Simulation summary

GGA-PBE predicts that Nb3Se2S4 [P-6m2, no. 187] has a density of 4.53 g/cc, a formation energy ΔE_cp relative to the most competing phases of 21 meV per atom, a cohesive energy of 5.26 eV/atom and a DOS at E_F of 0.97 per eV per atom. r²SCAN+rVV10 predicts that BaNa2Te2 [P-3m1, no. 164] has a density of 4.03 g/cc, a formation energy ΔE_cp relative to the most competing phases of 6 meV per atom and a cohesive energy of 3.40 eV/atom.